We ran PBEsol ΔSCF on r²SCAN+rVV10 geometries on a surface Ga atom (bonded to 4 O, and to N of the adsorbate; 1.0 Å below the adsorbate-free surface's top heavy atom) beside intact adsorbed SiH3(NMe2) on amorphous InGaZnO₄ with a surface OH density of 6.9 nm⁻² (adsorbate coverage of 0.86 per nm²) (remark: its lab check passed, but had no case like this; one small patch, and a learned potential made the glass; the surface is metastable, as it has a lower form; partly dissociated, with a bond stretched by over 18%; its calibration, in a metal, may not carry over) and found that its Ga 2p3/2 core-level binding energy (CLBE, from the surface's pre-adsorption vacuum level, aligned to one measured peak) is 1121.71 eV.